First-principles data

With r2SCAN meta-GGA, we obtain for the point defect P_Ge (3-fold site) in SnSi₂CGe₂ in P3m1 (-2% biaxial strain in the (0001) plane (indexed on the ordered cell), 1 in 8) a substitution energy of 0.12 eV.
With DFT (PBEsol), we obtain for the point defect Bi_Ge in PtPdGeSi in P2₁/m (1 out of 8) a substitution energy of 1.46 eV.
With SevenNet-l3i5+D3(BJ) (machine-learned potential), we obtain for the point defect Bi_Se in HfZrS₃Se in P3m1 (1 out of 4) a substitution energy of 2.77 eV.
Calculations on the point defect Be_B in lithium orthothioborate (Li₃BS₃) in Pnma (1 out of 4) with PET-OMat-S (machine-learned potential) yield a substitution energy of 0.08 eV.
Calculations on the point defect Zn_Mg in ordered Mg₀.₅Cd₀.₅Te in R3m (biaxial ε∥ = -2% in (0001) ({111} in cubic indices), 1/7 substitution) with DFT (PBE) (remark: doubtful: it includes the strain energy of another functional's geometry) yield a substitution energy of 0.44 eV.
With PET-OMat-S (machine-learned potential), we obtain for the point defect Ge_Ga (site 5 of 5) in InGa₅P₂As₄ in P3m1 (1 out of 15) a substitution energy of 0.99 eV.
Calculations on the point defect Al_Sn (site 2 of 4) in ordered SnS₁.₂₅Se₀.₇₅ in P3m1 (1 out of 12) with optB88-vdW (remark: doubtful: it includes the strain energy of another functional's geometry) yield a substitution energy of -1.05 eV.
With vdW-DF2, we obtain for the point defect As_S in Be₅O₄S in R3m (1 out of 4) (remark: doubtful: it includes the strain energy of another functional's geometry) a substitution energy of 3.60 eV.
Calculations on the point defect Lu_La in RbLaS₂ in R-3m (1 out of 7) with rev-vdW-DF2 (remark: doubtful: it includes the strain energy of another functional's geometry) yield a substitution energy of 0.29 eV.
With vdW-DF2, we obtain for the point defect C_N in ordered W₀.₅Mo₀.₅N in P6₃/mmc (1 out of 16) (remark: doubtful: it includes the strain energy of another functional's geometry) a substitution energy of 0.23 eV.
Calculations on the point defect La_Ba in BaMn₂Sb₂ in I4/mmm (1 out of 5) with DFT (PBEsol) yield a substitution energy of 0.49 eV.
With SevenNet-0 (machine-learned potential), we obtain for the point defect Br_Se in CdHgSeTe in R3m (1 out of 7) a substitution energy of -0.69 eV.
With optB88-vdW, we obtain for the point defect Hf_Ti (site 1 of 2) in ordered Zr₀.₂₅Ti₀.₇₅O₂ in C222 (1 out of 9) (remark: doubtful: it includes the strain energy of another functional's geometry) a substitution energy of -1.47 eV.
Calculations on the point defect Al_Hg (next to 3 S and 1 Se) in Hg₂Zn₃S₂Se₃ in Cm (1 out of 6) with DFT (PBEsol) yield a substitution energy of -1.18 eV.
Calculations on Pb substituting for In in a sheet of InGaSSe (1 in 9) with BLYP+D3 (remark: doubtful: it includes the strain energy of another functional's geometry) yield a substitution energy of 1.29 eV.
With DFT-LDA, we obtain for the point defect O_N (site 1 of 6) in YAl₃In₂N₆ in P3m1 (1 out of 24) (remark: doubtful: it includes the strain energy of another functional's geometry) a substitution energy of -2.77 eV.
Calculations on the point defect Pb_Ga in Cu₂GaAlO₄ in P-3m1 (1 out of 4) with DFT (PBEsol) yield a substitution energy of 5.08 eV.
Calculations on Sn substituting for Ga in In2GaSb3 in P3m1 (1 in 4) with PBE+D3(BJ) (remark: doubtful: it includes the strain energy of another functional's geometry) yield a substitution energy of 0.56 eV.
Calculations on the point defect Fe_Pt in BaPtSb in P-6m2 (1 out of 8) with DFT (PBE) yield a substitution energy of 1.80 eV.
Calculations on the point defect N_C (next to 3 Si and 1 Sn) in Sn₂Si₃C₄Ge in P3m1 (1 out of 16) with r2SCAN meta-GGA yield a substitution energy of 0.37 eV.
With DFT (PBE), we obtain for the point defect F_O in titania (anatase) (doped at 1 in 20, biaxially strained by +2.4% in the (001) plane) a substitution energy of -0.59 eV.
With LAK, we obtain for the point defect Cl_O (next to 5 Mg and 1 Zn) in ordered Mg₀.₈Zn₀.₂O in C2/m (1 out of 15) (remark: doubtful: it includes the strain energy of another functional's geometry) a substitution energy of 7.00 eV.
With BLYP, we obtain for Hf substituting for Y (site 1 of 2) in Y2Sc2AlN5 in R3m (1 in 6) (remark: doubtful: it includes the strain energy of another functional's geometry) a substitution energy of -0.63 eV.
With DFT (PBE), we obtain for the point defect Si_Ga (site 6 of 6) in Ga₆AsSb₅ in Cm (1 out of 18) (remark: doubtful: it includes the strain energy of another functional's geometry) a substitution energy of 1.04 eV.
With PBE+D3(BJ), we obtain for the point defect Bi_Te in Ga₄TeSe₂S in P3m1 (1 out of 4) a substitution energy of 1.09 eV.
Calculations on the point defect Fe_Mo in WMoS₂Se₂ in P3m1 (1 out of 4) with MACE-MPA-0+D3(BJ) (machine-learned potential) yield a substitution energy of 2.07 eV.
Calculations on the point defect Ni_Li in RbLiO in P6₃/mmc (1 out of 8) with SCAN (remark: doubtful: it includes the strain energy of another functional's geometry) yield a substitution energy of 2.82 eV.
With r2SCAN meta-GGA, we obtain for the point defect Hf_Ta (site 3 of 3) in Ta₃VO₁₀ in Amm2 (1 out of 9) (remark: doubtful) a substitution energy of 0.72 eV.
Calculations on the point defect Si_B in GaAl₂BP₄ in Pmm2 (1 out of 4) with r2SCAN meta-GGA (remark: doubtful) yield a substitution energy of -0.41 eV.
Calculations on the point defect Ti_Sn in SnPtS₃Se in Pm (1 out of 4) with DFT-LDA (remark: doubtful: it includes the strain energy of another functional's geometry) yield a substitution energy of -2.11 eV.
Calculations on the point defect Sb_S (3-fold site) in a sheet of bismuth trisulfide (Bi₂S₃) (1 out of 18) with DFT-LDA (remark: doubtful: it includes the strain energy of another functional's geometry) yield a substitution energy of 1.97 eV.
With DFT-LDA, we obtain for the point defect Te_P (next to 1 Al and 3 Ga) in GaAlNP in P3m1 (-1% biaxial strain in the (0001) plane (indexed on the ordered cell), 1 in 8) a substitution energy of 2.16 eV.